Compound, Symmetry, Case, Functional, Remark, Result
diamond cubic Si, Fd-3m, "substitutional Mn impurity (Mn_Si), charge -1, spin 2, about Cs symmetry, nucleus: Si with 4 Si at 2.33 to 2.36 Å, 3.87 Å from the atom with the most spin, mean of 2 alike", hybrid DFT (HSE06), may be spin-contaminated, net spin on the atom (in its Voronoi cell) 0.011 electrons; net s spin on the atom (in its PAW sphere) 0.002 electrons; net p spin on the atom (in its PAW sphere) 0.002 electrons; net d spin on the atom (in its PAW sphere) 0.001 electrons
polar orthorhombic Hf0.5Zr0.5O2 (space group 29) with cation-site Sr at 6.25% and compensating O vacancies on 3.12% of the O sublattice, -, "(111) film, in-plane biaxial strain +2%, a single quasi-random Hf15Zr15Sr2O62 configuration", r²SCAN+rVV10, -, mean Born effective charge of Sr 2.62 e; mean Born effective charge of Hf 5.20 e; mean Born effective charge of Zr 5.26 e; mean Born effective charge of O -2.61 e